First-principles data

| crystal | theory | remark | result |
|---|---|---|---|
| amorphous MgO/La2O3-doped HfO2 (10.4 mol% MgO and 4.2 mol% La2O3) | r2SCAN+rVV10 | a learned potential made the glass; this method failed its lab check; its conductivities tend to be low | Allen-Feldman thermal conductivity (100 K) 0.413 W/(m K); Allen-Feldman thermal conductivity (150 K) 0.573 W/(m K); Allen-Feldman thermal conductivity (200 K) 0.694 W/(m K); Allen-Feldman thermal conductivity (250 K) 0.782 W/(m K); Allen-Feldman thermal conductivity (400 K) 0.923 W/(m K); Allen-Feldman thermal conductivity (500 K) 0.966 W/(m K) |
| amorphous Sb16Se50Te34 | r2SCAN+rVV10 | a learned potential made the glass; this method failed its lab check; its conductivities tend to be low | Allen-Feldman thermal conductivity (100 K) 0.134 W/(m K); Allen-Feldman thermal conductivity (150 K) 0.140 W/(m K); Allen-Feldman thermal conductivity (200 K) 0.142 W/(m K); Allen-Feldman thermal conductivity (250 K) 0.143 W/(m K); Allen-Feldman thermal conductivity (400 K) 0.145 W/(m K); Allen-Feldman thermal conductivity (500 K) 0.145 W/(m K) |
| amorphous As5Se68S27 | r2SCAN+rVV10 | a learned potential made the glass | harmonic heat capacity (100 K) 0.252 J/(g K); harmonic heat capacity (150 K) 0.301 J/(g K); harmonic heat capacity (200 K) 0.327 J/(g K); harmonic heat capacity (250 K) 0.343 J/(g K); harmonic heat capacity (300 K) 0.352 J/(g K); harmonic heat capacity (400 K) 0.362 J/(g K) |
| amorphous Ge34Te35Se31 | r2SCAN+rVV10 | a learned potential made the glass; its conductivities tend to be high | Cahill-Pohl minimum thermal conductivity at 300 K 0.27 W/(m K); Cahill-Pohl minimum thermal conductivity at high temperature 0.27 W/(m K); longitudinal speed of sound 2.30 km/s; transverse speed of sound 1.27 km/s |